Computed values

optB88-vdW//rev-vdW-DF2 run on decomposition of surface-bound HCHO to surface-bound CH2 and O on Mo(110) with 10.7 coadsorbed F atoms per nm², in-plane cell area 1.12 nm² (remark: the same calculation in rev-vdW-DF2 missed its lab check on clean surfaces' barriers; the layer has a lower arrangement that the search missed; the layer rearranges into a higher form than its reference, and a lower one may exist; any barrier to entering the layer is left out) finished: energy of the activated complex relative to the reactant in the gas phase = -1.56 eV
RPBE//rev-vdW-DF2 run on reaction Al(C2H5)3* → Al(C2H5)2* + C2H5* on Al/Ir-terminated IrAl(110) precovered with 6.8 Cl per nm², in-plane cell area 1.02 nm² (remark: any barrier to entering the layer is left out; the saddle is mainly another motion than the bond's breaking) finished: energy of the activated complex relative to the reactant in the gas phase = 0.56 eV
rev-vdW-DF2 run on reaction Ir(MeCp)(chd)* → Ir(chd)* + (MeCp)* on Ir(111) precovered with 5.6 CO per nm², 1.61 nm² cell, chd: 1,3-cyclohexadiene (remark: this method missed its lab check on clean surfaces' barriers; any barrier to entering the layer is left out; DFT didn't follow the whole path) finished: energy of the activated complex relative to the reactant in the gas phase = -0.14 eV
RPBE//rev-vdW-DF2 run on the reaction CoCl2* → CoCl* + Cl* on Al/Co-terminated CoAl(110) precovered with 14.3 Al per nm², 0.91 nm² cell finished: energy of the activated complex relative to the reactant in the gas phase = -3.39 eV
RPBE//rev-vdW-DF2 run on reaction Rh(hfac)(CO)2* → Rh(CF3C(O)CC(CF3)O)(CO)2* + H* on Rh(111) precovered with 10.2 Si per nm², 1.57 nm² cell, hfac: hexafluoroacetylacetonate (remark: the barrier may be too high, as the path starts above the reactants' lowest state; the surface itself rearranges) finished: energy of the activated complex relative to the reactant in the gas phase = -0.30 eV
optB88-vdW//rev-vdW-DF2 run on adsorbed Cu(acac)2 → adsorbed Cu(CH3C(O)CHC(CH2)O)(acac) + adsorbed H on Al-terminated θ-CuAl2(001) pre-covered by CH3 at 5.5 nm⁻², 1.83 nm² cell, acac: acetylacetonate (remark: the same calculation in rev-vdW-DF2 missed its lab check on clean surfaces' barriers; the surface itself rearranges; the layer rearranges into a higher form than its reference, and a lower one may exist; any barrier to entering the layer is left out) finished: energy of the activated complex relative to the reactant in the gas phase = -2.70 eV
rev-vdW-DF2 run on dissociation of adsorbed HCOOH into HCOO* and H* on Ru(0001) carrying 0.6 p-cymene per nm², 1.59 nm² cell, cymene: p-cymene (remark: this method missed its lab check on clean surfaces' barriers; any barrier to entering the layer is left out) finished: energy of the activated complex relative to the reactant in the gas phase = -0.55 eV
RPBE//rev-vdW-DF2 run on dissociation of adsorbed SiH3N(CH3)2 into adsorbed N(CH3)2 and SiH3 on the Si-terminated (112) surface of tetragonal MoSi2 carrying 16.9 Si adatoms per nm², in-plane cell area 1.24 nm² (remark: the layer has a lower arrangement that the search missed; the surface itself rearranges; the layer rearranges into a lower form than its reference) finished: energy of the activated complex relative to the reactant in the gas phase = 0.27 eV, ΔΔE_TS (covered − clean, each vs. gas phase) = 0.08 eV